{"compound": "PbBiO2F", "space_group": "P2_1/m", "system": "uniaxial strain ∥ [001]: -0.75%", "method": "DD-r²SCANH", "calculated smallest direct gap [eV]": 4.205}
{"compound": "InGa3P3Sb", "space_group": "P3m1", "system": "lattice parameters set to InGa3As3Sb values", "method": "PBEsol", "remark": "without LO-TO splitting", "highest-frequency Γ mode without LO–TO splitting [cm⁻¹]": 326}
{"compound": "CN2OS2", "space_group": "P2_12_12_1", "system": "external pressure of 4 GPa", "method": "r²SCAN+D3(BJ)", "remark": "doubtful", "a-axis lattice constant [Å]": 3.736}
{"compound": "Ni2CuAl4", "space_group": "I4/mmm", "method": "r²SCAN+rVV10", "density of states N(E) averaged over approximately EF ± 0.2 eV [states/eV per atom]": 0.321}
{"compound": "ScInAuAl", "space_group": "Pmmm", "system": "on the lattice of ScInGaAl", "method": "WC", "calculated band-gap energy [eV]": 0.00}
{"compound": "InGaAl2N4", "space_group": "R-3m", "system": "at 20 GPa", "method": "r2SCAN", "calculated band-gap energy [eV]": 3.30}
{"compound": "NaLiSrBr4", "space_group": "Cm", "method": "PBEsol+D3", "me* [mₑ]": 0.33}
{"compound": "Z-phase TaCrN", "space_group": "P4/nmm", "system": "+0.75% (001) biaxial strain", "method": "PBEsol", "lowest q = 0 optical phonon frequency ν_opt (minus sign if imaginary) [cm⁻¹]": 106.2}
{"compound": "Sn2C", "space_group": "I-4m2", "method": "HISS", "lowest q = 0 optical phonon frequency ν_opt (minus sign if imaginary) [cm⁻¹]": -67.40}
{"compound": "Pb2In2STe4", "space_group": "R3m", "method": "rVV10", "remark": "without LO-TO splitting", "highest-frequency Γ mode without LO–TO splitting [cm⁻¹]": 193}
{"compound": "Cd2HgSe2Te", "space_group": "Cm", "method": "r2SCAN", "harmonic average of the effective mass of holes over crystal directions [mₑ]": 0.128}
{"compound": "Ga2Al2PSb2As", "space_group": "C2", "method": "r2SCAN", "volume [Å³ per atom]": 25.1}
{"compound": "wurtzite MgO", "space_group": "P63mc", "method": "HISS", "calculated band-gap energy [eV]": 6.23, "expt.": "MgO (rock-salt, Fm-3m): band gap 8.0 eV (approximate value)"}
{"compound": "Rb2Ga2SiGe", "space_group": "P-6m2", "system": "+3% biaxial strain in (0001), no Poisson relaxation", "method": "PBEsol", "remark": "without LO-TO splitting", "highest-frequency Γ mode without LO–TO splitting [cm⁻¹]": 300}
{"compound": "Al3GaN2AsP", "space_group": "Cm", "method": "RPA@r²SCAN", "heat of formation [eV per atom]": -0.67}
{"compound": "Al5AsSb4", "space_group": "R3m", "method": "PBEsol", "bulk elastic modulus [GPa]": 56}